non-crystalline SiO2 with 4.1 surface OH groups per square nanometer, reaction O-H* + Ru(dmbd)(CO)3 → O-Ru(CO)3(dmbd·H)* (Ru(dmbd)(CO)3 = tricarbonyl(2,3-dimethylbutadiene)ruthenium) at a full inhibitor layer of butylphosphonic acid (bound by BuPO3H2 + OH* → PC4H10O3* + H2O; 3.4 per nm²), at a gas pressure of 10 Pa, in a 1.45 nm² simulation cell
functional: transition-state theory on ωB97M-V//r2SCAN+rVV10
remark: not checked against measurements; from a constrained structure, not a true saddle; one patch of a glass that a learned potential made; the final products' energy is unknown; the slab has a lower form; with estimated vibrations
common logarithm of the net per-site reaction rate in s⁻¹ at 150 °C, competition from other reactions ignored: -53.1
common logarithm of the net per-site reaction rate in s⁻¹ at 250 °C, competition from other reactions ignored: -43.2
common logarithm of the net per-site reaction rate in s⁻¹ at 350 °C, competition from other reactions ignored: -36.4